Relaxed structures from a DFT study of a Ga vacancy near the interface of Al2O3 on In0.5Ga0.5As(110)

They can include metastable forms and reference structures, such as a clean host or a free molecule. Learned potentials proposed many of the starting structures, and made any amorphous part.

A periodic cell (Al60As54Ga29H4In24O90, charge +2, net moment 1 μB), relaxed in r2SCAN:
261
Lattice="11.849 0 0 0 12.4576 0 0.4713 -0.3127 30.4117" pbc="T T T"
As 1.579 4.037 0.152
As 1.57 8.144 0.198
As 7.334 8.227 0.153
As 1.547 12.314 0.343
As 7.819 4.108 0.413
Ga 3.026 6.094 0.484
Ga 9.068 1.875 0.622
Ga 8.879 6.436 0.654
Ga 8.898 10.026 0.698
As 7.701 12.259 0.791
Ga 2.652 1.979 0.866
Ga 2.67 10.203 0.855
H 8.484 12.27 2.088
In 0.155 4.038 2.358
In 6.068 4.061 2.446
In 0.216 8.134 2.439
In 6.013 8.113 2.428
In 0.096 12.255 2.52
As 4.391 2.019 2.602
As 4.387 6.061 2.567
As 10.386 6.116 2.573
As 10.377 10.147 2.648
As 4.359 10.151 2.629
As 10.43 1.939 2.653
In 5.784 12.304 2.661
As 1.634 3.993 4.576
As 7.59 3.974 4.605
Ga 3.069 6.026 4.641
Ga 8.961 6.056 4.624
As 1.688 8.094 4.621
As 7.56 8.107 4.577
Ga 8.914 10.18 4.642
As 1.672 12.273 4.639
Ga 3.003 1.929 4.676
Ga 8.926 1.889 4.652
Ga 3.011 10.183 4.702
As 7.53 12.27 4.662
In 11.883 3.934 6.649
In 11.885 8.085 6.646
As 10.283 1.856 6.747
In 5.989 3.935 6.689
As 4.383 5.998 6.732
As 10.29 6.009 6.722
In 5.975 8.075 6.663
As 10.293 10.17 6.699
In 11.891 12.249 6.68
As 4.368 1.875 6.758
As 4.39 10.162 6.755
In 5.964 12.256 6.756
Ga 8.926 10.138 8.745
Ga 2.971 1.849 8.801
Ga 8.923 1.839 8.826
As 1.597 3.909 8.778
As 7.557 3.901 8.817
Ga 2.975 5.979 8.753
Ga 8.921 5.979 8.785
As 1.618 8.061 8.751
As 7.57 8.057 8.762
Ga 2.985 10.136 8.779
As 1.626 12.22 8.783
As 7.568 12.217 8.842
As 4.356 5.944 10.811
In 5.95 8.011 10.808
In 11.861 8.015 10.809
As 4.368 10.094 10.846
As 10.28 10.117 10.816
In 11.876 12.2 10.844
As 4.325 1.804 10.912
In 5.939 3.864 10.879
In 11.873 3.873 10.874
As 10.259 5.94 10.892
In 5.922 12.203 10.875
As 10.257 1.806 10.962
Ga 8.825 10.099 12.785
Ga 3.038 5.915 12.867
Ga 8.864 5.932 12.936
As 1.603 7.965 12.896
As 7.505 8.01 12.927
Ga 2.983 10.014 12.865
As 1.667 12.114 12.919
Ga 3.008 1.778 13.007
Ga 8.864 1.847 13.028
As 1.664 3.853 12.95
As 7.472 3.879 13.047
As 7.505 12.207 13.018
As 10.119 10.008 14.84
In 11.76 7.967 14.89
In 5.754 12.005 14.945
In 11.797 12.058 14.86
As 4.343 5.906 14.976
As 10.26 5.853 14.979
In 5.968 7.937 15.039
As 4.235 9.921 15.018
As 10.434 1.784 15.052
In 12.026 3.917 15.083
As 4.341 1.768 15.215
In 5.975 3.817 15.218
As 8.393 10.133 16.554
Ga 2.622 6.34 16.672
Ga 2.589 9.871 16.852
As 1.528 12.19 17
Ga 2.74 2.026 17.102
Ga 9.067 5.879 17.131
As 7.967 3.616 17.157
As 7.523 7.897 17.204
As 0.994 8.071 17.171
As 1.518 4.219 17.321
Ga 9.987 2.006 17.433
O 3.63 6.752 18.243
H 3.462 9.578 18.204
O 10.557 10.149 18.265
H 7.335 3.614 18.532
O 11.048 3.036 18.551
Al 11.404 11.601 18.579
O 10.524 0.676 18.822
O 3.416 1.571 18.895
O 10.011 5.671 18.909
O 5.091 4.224 19.099
Al 11.441 4.655 19.279
Al 2.204 0.226 19.391
Al 3.938 5.482 19.406
Al 3.927 8.1 19.39
O 5.324 9.218 19.503
O 5.928 12.024 19.525
Al 7.146 8.729 19.692
Al 9.913 9.415 19.697
O 8.875 7.964 19.82
O 8.039 10.231 19.754
O 0.831 11.369 19.797
Al 11.238 1.947 20.02
Al 4.126 2.837 19.959
O 2.89 4.264 20.192
Al 4.952 10.819 20.216
O 3.236 11.352 20.211
O 1.163 1.494 20.277
Al 9.04 6.316 20.27
O 2.334 8.469 20.285
O 6.032 2.463 20.437
Al 6.346 4.189 20.386
O 0.736 5.777 20.391
O 4.623 6.769 20.424
O 7.408 5.613 20.48
Al 1.905 10.199 20.532
Al 6.343 0.771 20.63
O 11.39 8.659 20.683
O 10.951 3.71 20.814
Al 0.858 7.503 20.884
O 10.161 10.81 20.919
O 8.065 0.568 21.081
Al 8.48 11.274 21.051
O 6.82 8.144 21.423
Al 1.783 4.747 21.483
O 10.655 1.236 21.626
O 3.638 2.269 21.623
Al 5.983 6.543 21.565
Al 1.956 1.92 21.791
O 5.501 4.707 21.853
O 9.862 6.096 21.872
O 5.324 0.502 22.007
Al 11.279 10.034 22.03
O 5.112 10.343 21.982
Al 8.997 1.504 22.227
O 1.27 10.062 22.169
Al 10.191 4.348 22.271
O 1.241 3.345 22.486
O 8.754 3.245 22.604
Al 6.556 9.449 22.601
O 7.861 10.665 22.579
O 2.726 5.575 22.694
O 0.642 7.151 22.694
O 1.501 0.603 22.9
Al 11.551 0.503 22.973
Al 4.914 2.048 22.954
Al 10.706 7.266 23.029
O 5.256 6.744 23.149
Al 4.781 11.7 23.141
O 10.509 8.982 23.238
Al 4.435 5.152 23.329
O 11.138 11.356 23.364
O 11.186 4.506 23.703
Al 2.005 9.748 23.736
O 9.022 0.589 23.751
O 2.94 8.277 23.846
O 6.493 2.01 23.88
Al 2.036 6.711 23.922
O 4.35 3.513 23.994
O 4.134 0.818 24.099
Al 7.603 3.35 24.127
O 3.259 10.976 24.103
O 11.331 1.707 24.25
Al 0.58 3.152 24.245
O 6.16 8.862 24.197
Al 7.94 11.62 24.229
O 6.191 11.716 24.169
Al 4.585 7.769 24.401
Al 2.397 0.666 24.457
O 10.176 6.797 24.633
Al 10.75 10.149 24.647
O 6.921 4.807 24.657
O 2.133 2.35 24.905
O 3.678 6.114 24.903
O 0.746 9.774 24.94
O 8.91 10.378 25.027
Al 9.781 1.491 25.125
Al 5.866 0.632 25.303
O 8.885 3.001 25.324
Al 11.284 5.429 25.267
O 0.968 6.476 25.391
Al 3.748 2.916 25.541
O 12.144 3.922 25.832
O 7.601 0.33 25.899
Al 6.595 8.596 25.908
Al 3.35 11.09 25.939
O 2.122 -0.092 26.014
O 7.562 7.089 26.047
O 4.862 8.259 26.136
Al 9.313 7.102 26.165
O 4.975 1.86 26.339
Al 6.885 5.395 26.285
O 4.936 11.572 26.334
O 10.816 10.351 26.434
Al 3.835 5.703 26.643
O 3.03 4.085 26.715
O 10.166 1.47 26.814
O 10.244 5.714 26.762
O 2.563 9.79 26.824
Al 0.697 9.996 26.793
Al 9.017 10.147 26.833
O 7.154 9.89 26.962
Al 9.019 3.118 27.125
O 5.42 5.517 27.099
Al 1.365 3.739 27.239
Al 1.227 6.877 27.155
O 9.473 8.415 27.321
O 2.942 7.04 27.44
O 7.781 4.383 27.462
Al 3.775 8.64 27.519
O 12.193 8.328 27.605
Al 7.898 0.362 27.655
Al 5.765 10.807 27.723
Al 1.795 0.398 27.778
O 0.975 2.04 27.778
O 0.543 11.541 27.946
O 0.781 5.325 27.951
O 9.097 11.545 27.981
Al 4.953 1.286 28.106
O 8.04 2.026 28.15
Al 11.121 1.908 28.224
O 6.28 -0.049 28.324
O 3.39 0.624 28.336
O 10.426 3.552 28.29
Al 10.892 5.255 28.352
O 4.75 9.652 28.508
Al 10.705 8.291 28.642
Al 6.98 3.367 28.803
Al 10.756 11.53 28.77
O 5.447 2.663 28.998
O 10.533 6.636 29.369
O 10.709 0.766 29.485
O 10.593 9.862 29.493
H 4.56 5.793 29.745

A periodic cell (Al60As54Ga29H4In24O90, charge -2, net moment 1 μB), relaxed in r2SCAN:
261
Lattice="11.849 0 0 0 12.4576 0 0.4713 -0.3127 30.4117" pbc="T T T"
As 1.65 4.116 0.158
As 1.626 8.228 0.199
As 7.373 8.263 0.188
As 1.626 12.419 0.319
As 7.814 4.143 0.421
Ga 3.093 6.184 0.499
Ga 9.081 1.902 0.635
Ga 8.91 6.449 0.653
Ga 8.955 10.034 0.716
Ga 2.733 10.29 0.842
As 7.733 12.282 0.801
Ga 2.75 2.078 0.874
H 8.535 12.296 2.085
In 0.228 4.127 2.377
In 6.119 4.166 2.509
In 0.277 8.219 2.458
In 6.072 8.212 2.487
In 0.174 12.358 2.518
As 10.481 2.03 2.635
As 4.451 2.117 2.63
As 4.435 6.169 2.593
As 10.435 6.198 2.566
As 10.445 10.243 2.649
As 4.409 10.256 2.627
In 5.848 12.401 2.717
As 1.685 4.124 4.602
As 7.657 4.109 4.639
As 1.73 8.224 4.65
As 7.626 8.243 4.62
Ga 9.002 2.022 4.676
Ga 3.061 2.06 4.718
Ga 3.125 6.161 4.683
Ga 9.036 6.19 4.66
Ga 3.069 10.31 4.722
Ga 8.995 10.314 4.681
As 1.721 12.402 4.653
As 7.6 12.404 4.696
In 0.112 -0.043 6.739
In 11.952 4.106 6.711
In 6.052 8.243 6.749
In 0.103 8.257 6.723
As 10.349 10.34 6.74
In 6.036 -0.036 6.821
As 4.433 2.042 6.777
As 10.347 2.025 6.757
In 6.064 4.104 6.756
As 4.449 6.167 6.754
As 10.351 6.181 6.751
As 4.454 10.327 6.754
As 1.7 -0.041 8.82
As 1.671 4.116 8.814
Ga 3.056 6.189 8.812
As 1.685 8.265 8.81
As 7.623 8.258 8.848
Ga 3.068 10.333 8.817
Ga 8.986 10.344 8.832
As 7.614 -0.036 8.898
Ga 8.991 2.032 8.873
Ga 3.05 2.05 8.861
As 7.625 4.109 8.862
Ga 8.995 6.19 8.861
As 4.46 10.33 10.844
In 11.952 -0.044 10.921
As 4.398 2.052 10.938
In 11.918 4.107 10.922
As 4.402 6.191 10.865
As 10.342 6.201 10.938
In 11.954 8.289 10.934
As 10.328 10.349 10.881
In 6.005 -0.013 11.01
As 10.328 2.029 10.956
In 6.017 4.121 10.972
In 6.039 8.243 10.978
Ga 3.004 6.208 12.912
Ga 3.137 10.316 12.928
As 1.74 -0.083 12.969
Ga 3.037 2.044 13.044
As 1.669 4.116 12.987
Ga 8.957 6.201 13.044
As 1.652 8.303 13.032
Ga 9.008 10.373 13.002
As 7.579 -0.011 13.092
Ga 8.928 2.048 13.066
As 7.569 4.136 13.087
As 7.61 8.274 13.071
As 4.345 6.25 14.935
As 4.61 10.415 14.925
In 11.763 12.219 14.859
As 10.441 1.996 15.043
As 4.394 2.061 15.137
In 11.939 4.127 15.094
As 10.371 6.236 15.083
In 11.745 8.524 15.08
In 5.933 4.168 15.224
As 9.974 10.393 15.19
In 6.08 8.258 15.265
In 6.196 0.079 15.383
Ga 2.594 6.495 16.651
Ga 3.016 10.374 16.753
As 1.564 -0.058 16.911
Ga 2.756 2.054 16.998
As 7.89 3.651 16.972
Ga 8.904 5.912 17.058
As 1.402 8.531 17.161
As 1.479 4.288 17.317
Ga 9.684 1.618 17.407
As 6.845 7.114 17.486
As 7.414 0.712 17.659
H 3.98 10.554 17.999
H 7.204 3.903 18.311
O 3.484 6.626 18.339
O 10.587 9.866 18.261
O 10.822 2.802 18.472
O 10.518 0.457 18.939
O 3.414 1.442 18.875
O 9.954 5.488 18.874
O 4.968 4.044 19.105
Al 11.348 4.423 19.083
Al 11.035 11.283 19.078
Al 2.12 0.133 19.269
Al 3.782 5.271 19.377
Al 7.072 8.414 19.526
O 8.068 9.867 19.478
Al 3.852 7.835 19.558
O 5.12 9.03 19.553
Al 9.775 9.095 19.557
O 0.81 11.231 19.756
Al 11.206 1.791 19.939
O 8.806 7.68 19.886
Al 4.033 2.673 19.969
O 6.29 11.496 20.025
O 1.129 1.373 20.248
O 2.779 4.062 20.228
Al 9.001 6.043 20.245
Al 6.254 4.028 20.336
Al 4.85 10.599 20.297
O 3.207 11.295 20.267
O 0.724 5.709 20.415
O 2.306 8.375 20.367
O 5.934 2.326 20.489
O 4.501 6.483 20.507
Al 1.886 10.118 20.526
Al 6.363 0.665 20.582
O 7.365 5.38 20.558
O 11.018 3.589 20.743
O 11.283 8.503 20.698
O 10.048 10.735 20.703
Al 8.128 11.131 20.654
Al 0.806 7.402 20.888
O 8.079 0.479 21.025
O 6.695 7.947 21.332
Al 1.657 4.603 21.476
O 10.68 1.158 21.638
O 3.565 2.106 21.644
Al 5.944 6.323 21.553
Al 1.879 1.773 21.773
O 5.438 4.504 21.873
O 9.84 5.916 21.863
Al 11.14 9.933 21.912
O 5.339 0.4 21.996
O 1.168 9.97 22.136
O 4.979 10.176 22.086
Al 9.012 1.37 22.163
Al 10.238 4.188 22.212
O 7.772 10.444 22.32
O 1.175 3.182 22.526
Al 6.456 9.235 22.489
O 8.779 3.114 22.564
O 2.626 5.431 22.701
O 0.589 7.081 22.716
O 1.433 0.479 22.927
Al 4.894 1.968 22.89
Al 11.488 0.4 23.01
Al 10.641 7.162 22.954
O 5.215 6.589 23.141
O 10.415 8.881 23.174
Al 4.811 11.625 23.168
Al 4.334 5.019 23.277
O 11.022 11.235 23.262
O 8.933 0.427 23.668
O 11.149 4.36 23.703
Al 1.965 9.667 23.671
O 2.906 8.191 23.814
O 6.494 1.977 23.851
Al 1.977 6.621 23.891
Al 7.981 11.35 23.855
O 4.31 3.406 23.995
O 4.144 0.732 24.08
Al 7.648 3.304 24.057
O 6.158 8.733 24.141
O 3.195 10.923 24.092
O 6.293 11.685 24.164
O 11.196 1.533 24.33
Al 0.492 2.964 24.273
Al 2.403 0.515 24.429
Al 4.545 7.645 24.365
O 6.987 4.757 24.617
O 10.156 6.704 24.591
Al 10.73 10.037 24.564
O 2.091 2.192 24.931
O 3.614 6.028 24.882
O 0.712 9.687 24.89
O 8.872 10.281 24.928
Al 6.065 0.703 25.196
Al 9.522 1.262 25.186
Al 11.259 5.325 25.226
O 8.859 2.914 25.312
O 0.931 6.386 25.379
Al 3.717 2.768 25.513
O 12.119 3.824 25.83
O 7.744 0.503 25.944
Al 6.577 8.509 25.854
Al 3.335 10.988 25.928
O 2.092 -0.211 26.012
O 7.551 7.012 26.041
Al 9.304 7.027 26.119
O 4.846 8.166 26.093
Al 6.883 5.307 26.246
O 5.032 1.775 26.291
O 10.786 10.309 26.349
O 4.932 11.404 26.29
Al 3.808 5.596 26.601
O 3.023 3.969 26.695
O 10.227 5.642 26.735
Al 0.67 9.933 26.738
O 10.119 1.409 26.842
O 2.535 9.682 26.801
Al 8.995 10.095 26.751
O 7.157 9.805 26.902
O 5.402 5.425 27.038
Al 9.012 3.034 27.115
Al 1.209 6.805 27.119
Al 1.353 3.656 27.216
O 9.471 8.362 27.259
O 7.76 4.297 27.447
O 2.928 6.943 27.417
Al 3.767 8.547 27.486
O 12.17 8.263 27.566
Al 7.931 0.336 27.701
Al 5.768 10.71 27.669
Al 1.786 0.316 27.763
O 0.968 1.967 27.793
O 0.771 5.255 27.93
O 0.523 11.454 27.93
Al 4.976 1.2 28.041
O 9.091 11.463 27.952
O 3.405 0.557 28.245
Al 11.107 1.845 28.214
O 6.295 -0.137 28.266
O 8.077 1.982 28.258
O 10.425 3.495 28.29
Al 10.881 5.197 28.323
O 4.765 9.547 28.472
Al 10.681 8.243 28.597
Al 6.979 3.314 28.818
Al 10.743 11.473 28.753
O 5.456 2.567 28.971
O 10.527 6.592 29.33
O 10.715 0.698 29.477
O 10.598 9.805 29.469
H 4.633 5.877 29.761

A periodic cell (Al60As54Ga29H4In24O90, charge +3), relaxed in r2SCAN:
261
Lattice="11.849 0 0 0 12.4576 0 0.4713 -0.3127 30.4117" pbc="T T T"
As 1.594 4.056 0.144
As 1.577 8.162 0.192
As 7.332 8.232 0.159
As 1.559 12.343 0.33
As 7.815 4.108 0.409
Ga 3.036 6.116 0.481
Ga 9.061 1.875 0.628
Ga 8.874 6.436 0.655
Ga 8.897 10.022 0.711
Ga 2.678 10.225 0.839
As 7.701 12.26 0.795
Ga 2.67 2.004 0.865
H 8.49 12.272 2.089
In 0.161 4.056 2.346
In 6.074 4.081 2.446
In 6.015 8.133 2.432
In 0.222 8.152 2.432
In 0.104 12.274 2.505
As 4.403 2.039 2.605
As 10.438 1.957 2.649
As 4.394 6.082 2.569
As 10.392 6.133 2.568
As 4.364 10.173 2.622
As 10.387 10.165 2.655
In 5.791 12.321 2.666
Ga 8.937 1.916 4.647
As 1.645 4.018 4.567
As 7.603 4.002 4.601
Ga 3.077 6.052 4.638
Ga 8.973 6.082 4.619
As 1.699 8.12 4.614
As 7.574 8.134 4.577
As 1.683 12.299 4.625
Ga 3.013 1.955 4.67
Ga 3.02 10.21 4.692
Ga 8.926 10.207 4.652
As 7.543 12.296 4.667
In 11.899 3.967 6.637
In 11.899 8.12 6.636
As 10.303 1.889 6.741
In 6.002 3.969 6.679
As 4.396 6.033 6.732
As 10.31 6.043 6.717
In 5.988 8.11 6.657
As 4.404 10.196 6.749
As 10.308 10.204 6.717
In 11.906 12.28 6.663
As 4.384 1.907 6.752
In 5.98 12.287 6.759
Ga 2.99 6.02 8.749
As 1.632 8.103 8.747
Ga 2.99 1.886 8.789
Ga 8.949 1.88 8.816
As 1.617 3.947 8.771
As 7.586 3.94 8.801
Ga 8.94 6.021 8.77
As 7.593 8.099 8.757
Ga 3.001 10.176 8.769
Ga 8.946 10.178 8.768
As 1.644 12.258 8.768
As 7.594 12.26 8.847
As 4.395 5.986 10.8
In 5.976 8.059 10.794
In 11.874 8.066 10.799
As 4.402 10.142 10.836
In 11.891 12.246 10.819
As 4.362 1.85 10.896
In 5.971 3.908 10.852
In 11.885 3.932 10.854
As 10.271 5.992 10.887
As 10.288 10.168 10.873
In 5.961 12.245 10.881
As 10.278 1.854 10.964
Ga 8.824 10.13 12.849
Ga 3.002 1.874 12.948
As 1.679 3.943 12.932
Ga 3.107 5.976 12.863
Ga 8.89 5.961 12.934
As 1.669 8.007 12.856
As 7.53 8.043 12.929
Ga 3.035 10.06 12.854
As 1.73 12.175 12.863
Ga 8.877 1.892 13.019
As 7.483 3.919 13.041
As 7.513 12.248 13.075
In 11.855 7.949 14.841
As 10.274 10.029 14.843
In 11.866 12.139 14.776
In 5.59 12.195 14.831
As 10.445 1.813 15.04
As 10.285 5.888 14.977
As 4.403 6.013 15.003
As 4.276 9.995 15.036
In 12.037 3.944 15.059
In 6.053 8.045 15.069
As 4.255 1.922 15.196
In 5.99 3.895 15.21
Ga 2.649 6.352 16.685
Ga 2.612 9.89 16.856
As 8.9 10.159 16.868
As 1.5 12.197 16.985
Ga 2.694 2.072 17.122
As 7.975 3.629 17.147
Ga 9.106 5.871 17.135
As 7.669 7.969 17.236
As 1.019 8.089 17.154
As 1.493 4.257 17.32
Ga 9.986 2.021 17.417
H 3.459 9.607 18.219
O 10.338 10.157 18.18
O 3.641 6.735 18.261
H 7.348 3.642 18.523
Al 11.387 11.61 18.515
O 11.077 2.996 18.554
O 10.481 0.644 18.807
O 3.395 1.561 18.886
O 10.013 5.643 18.919
O 5.086 4.2 19.107
Al 11.443 4.625 19.289
Al 2.199 0.201 19.368
Al 3.935 5.456 19.421
Al 3.926 8.067 19.421
O 5.315 9.192 19.508
O 5.932 11.977 19.54
Al 7.127 8.694 19.713
O 0.784 11.259 19.707
Al 9.872 9.361 19.771
O 8.057 10.185 19.759
O 8.866 7.915 19.867
Al 11.218 1.912 20.028
Al 4.116 2.812 19.966
O 2.878 4.238 20.191
Al 4.925 10.794 20.227
O 3.2 11.331 20.203
O 1.14 1.417 20.282
Al 9.033 6.259 20.288
O 2.327 8.43 20.285
O 6.015 2.43 20.433
Al 6.332 4.156 20.403
O 0.725 5.745 20.399
O 4.62 6.739 20.445
O 7.399 5.577 20.494
Al 1.882 10.156 20.506
Al 6.324 0.74 20.64
O 11.4 8.661 20.621
O 10.93 3.674 20.813
Al 0.845 7.471 20.883
O 10.163 10.793 20.884
O 8.051 0.547 21.083
Al 8.468 11.26 21.054
O 6.802 8.12 21.436
Al 1.776 4.712 21.493
O 10.632 1.202 21.626
O 3.617 2.239 21.622
Al 5.976 6.51 21.588
Al 1.939 1.875 21.793
O 5.487 4.676 21.865
O 9.86 6.06 21.882
O 5.29 0.468 22.002
Al 11.278 10.026 22.025
O 5.086 10.312 21.984
Al 8.975 1.483 22.239
O 1.26 10.046 22.15
Al 10.189 4.313 22.284
O 1.22 3.305 22.477
O 8.745 3.223 22.609
Al 6.538 9.43 22.614
O 7.851 10.64 22.57
O 2.71 5.546 22.703
O 0.626 7.141 22.686
O 1.479 0.57 22.909
Al 11.529 0.483 22.986
Al 4.896 2.019 22.961
Al 10.694 7.232 23.045
Al 4.757 11.672 23.147
O 5.245 6.714 23.165
O 10.49 8.954 23.198
Al 4.423 5.124 23.35
O 11.113 11.328 23.348
O 11.188 4.49 23.709
Al 1.991 9.723 23.729
O 9.016 0.562 23.756
O 2.927 8.252 23.838
O 6.487 1.982 23.855
Al 2.024 6.687 23.929
O 4.334 3.482 24
O 4.119 0.787 24.105
Al 7.582 3.327 24.131
O 3.24 10.95 24.104
O 6.141 8.839 24.204
Al 7.926 11.6 24.241
O 6.178 11.687 24.159
O 11.313 1.691 24.253
Al 0.573 3.129 24.256
Al 4.569 7.745 24.411
Al 2.38 0.639 24.465
O 10.165 6.782 24.647
Al 10.727 10.114 24.634
O 6.894 4.782 24.659
O 2.121 2.324 24.904
O 3.659 6.09 24.91
O 0.722 9.741 24.921
O 8.89 10.339 25.017
Al 9.765 1.473 25.132
Al 5.84 0.585 25.316
O 8.866 2.979 25.327
Al 11.274 5.405 25.282
O 0.953 6.457 25.393
Al 3.734 2.89 25.552
O 12.134 3.898 25.841
O 7.586 0.294 25.895
Al 6.579 8.571 25.917
Al 3.332 11.066 25.946
O 2.099 -0.122 26.017
O 7.547 7.065 26.051
O 4.846 8.236 26.144
Al 9.297 7.079 26.18
O 4.97 1.836 26.338
Al 6.867 5.372 26.288
O 4.924 11.545 26.324
O 10.799 10.327 26.416
O 3.015 4.059 26.722
Al 3.817 5.678 26.653
O 10.149 1.45 26.818
O 10.228 5.689 26.769
O 2.542 9.761 26.816
Al 0.676 9.973 26.785
Al 9.004 10.124 26.831
O 7.139 9.87 26.962
Al 9.004 3.1 27.13
O 5.403 5.492 27.103
Al 1.21 6.859 27.16
Al 1.352 3.717 27.257
O 9.457 8.397 27.329
O 2.925 7.017 27.445
O 7.765 4.364 27.465
Al 3.755 8.618 27.526
O 12.173 8.31 27.603
Al 7.888 0.34 27.654
Al 5.751 10.786 27.724
Al 1.778 0.369 27.793
O 0.962 2.016 27.787
O 0.521 11.513 27.946
O 0.763 5.308 27.954
O 9.089 11.523 27.977
Al 4.944 1.266 28.109
O 8.021 2.006 28.148
Al 11.107 1.887 28.227
O 6.268 -0.07 28.318
O 3.385 0.593 28.314
O 10.412 3.531 28.293
Al 10.876 5.235 28.362
O 4.726 9.64 28.508
Al 10.691 8.276 28.65
Al 6.965 3.349 28.807
Al 10.741 11.513 28.78
O 5.432 2.643 29.006
O 10.523 6.621 29.374
O 10.696 0.748 29.49
O 10.584 9.847 29.501
H 4.577 5.816 29.748
